Computed values

Calculations on a (001)-oriented surface of Bi3SbSe3 (P21/m) (SbSe-terminated, with 2 Bi beneath, from the bulk band edges) with HSE yield an electron affinity of 4.23 eV.

Calculations on a (100)-oriented surface of CrS3Sm (Pnma) (S-terminated, with Sm beneath) with r²SCAN yield a surface formation energy of 0.73 J m-2.